First-principles data

When fluorite-type SiO<sub>2</sub> is calculated with PBEsol, the relative energy E<sub>rel</sub> (reference: I4/mmm structure) is 1121 meV/atom.
When Ta2O5 (Cmmm) is calculated with SevenNet-0+D3(BJ) (machine-learned potential), the relative energy E<sub>rel</sub> (reference: I4/mmm structure) is -156.0 meV/atom.
When B1 LiCl is calculated with LDA, the relative energy E<sub>rel</sub> (reference: I4/mmm structure) is -75.69 meV/atom.
When VO<sub>2</sub> (I4<sub>1</sub>/amd) is calculated with SevenNet-l3i5 (machine-learned potential), the relative energy E<sub>rel</sub> (reference: I4/mmm structure) is -23.39 meV/atom.